Computed values

| formula | system | functional | remark | result |
|---|---|---|---|---|
| clean Ru(0001) | reaction Hf(NMe2)4 → Hf(NMe2)3* + NMe2* (Hf(NMe2)4 = tetrakis(dimethylamido)hafnium) at a full inhibitor layer of 1,3-dimethylimidazol-2-ylidene (bound by IMe → C5H7N2* + ½ H2; 3.8 per nm²), A = 1.57 nm², P = 10 Pa | transition-state theory on r2SCAN+rVV10 | not checked against measurements; from a constrained structure, not a true saddle; with estimated vibrations | log10 of the prefactor of the reaction from the adsorbed state in s⁻¹ (250 °C) 8.6; log10 of the rate constant of the reaction from the adsorbed state in s⁻¹ (250 °C) -59.8 |
| amorphous Si3N4 with 4.3 NH2 and 4.3 NH per nm² | reaction [CH3O3S]* + MoCl5 → Cl* + [CH3O3S]MoCl4 at a full inhibitor layer of methanesulfonic acid (bound by MeSO3H + NH2* → CH3SO3* + NH3; 3.4 per nm²), less one molecule per cell,, 1.16 nm² cell, gas at 10 Pa | transition-state theory on r2SCAN+rVV10 | not checked against measurements; from a constrained structure, not a true saddle; its edge-sharing tetrahedra may be unusually reactive; one patch of a glass that a learned potential made; the slab has a lower form; with estimated vibrations | log10 of the prefactor of the reaction from the adsorbed state in s⁻¹ (400 °C) 13.2; log10 of the rate constant of the reaction from the adsorbed state in s⁻¹ (400 °C) -10.6 |
| clean W(110) | reaction [C5H14NSi]* + MoCp2H2 → H* + [C5H14NSi]MoH(C5H5)2* (MoCp2H2 = bis(cyclopentadienyl)dihydridomolybdenum) at a full inhibitor layer of (dimethylamino)trimethylsilane (bound by SiMe3(NMe2) → SiC5H14N* + ½ H2; 2.0 per nm²), A = 1.48 nm², P = 10 Pa | transition-state theory on r2SCAN+rVV10 | not checked against measurements; a structure isn't fully relaxed; from a constrained structure, not a true saddle; with estimated vibrations | log10 of the prefactor of the reaction from the adsorbed state in s⁻¹ (250 °C) 12.0; log10 of the rate constant of the reaction from the adsorbed state in s⁻¹ (250 °C) -27.7 |
| a-SiO2 with a surface OH coverage of 4.1 per nm² | reaction O-H* + Ru(EtCp)2 → O-Ru(EtCp)* + EtCpH (Ru(EtCp)2 = bis(ethylcyclopentadienyl)ruthenium) at a full inhibitor layer of 1,2,4-triazole (bound by triazole + OH* → C2H2N3* + H2O; 3.4 per nm²), A = 1.45 nm², P = 10 Pa | transition-state theory on r2SCAN+rVV10 | not checked against measurements; from a constrained structure, not a true saddle; one patch of a glass that a learned potential made; the slab has a lower form; with estimated vibrations | log10 of the prefactor of the reaction from the adsorbed state in s⁻¹ (250 °C) 11.1; log10 of the rate constant of the reaction from the adsorbed state in s⁻¹ (250 °C) -47.7 |
| bare Cu(111) | reaction Hf(NEtMe)4 → C12H31HfN4* + H* (by C-H scission; Hf(NEtMe)4 = tetrakis(ethylmethylamido)hafnium) at a full inhibitor layer of acetylacetone (enol) (bound by Hacac → C5H7O2* + ½ H2; 2.7 per nm²), less one molecule per cell,, 1.48 nm² cell, gas at 10 Pa | transition-state theory on r2SCAN+rVV10 | not checked against measurements; from a constrained structure, not a true saddle; the inhibitors move aside, over an unknown barrier; with estimated vibrations | log10 of the prefactor of the reaction from the adsorbed state in s⁻¹ (250 °C) 12.4; log10 of the rate constant of the reaction from the adsorbed state in s⁻¹ (250 °C) 3.3 |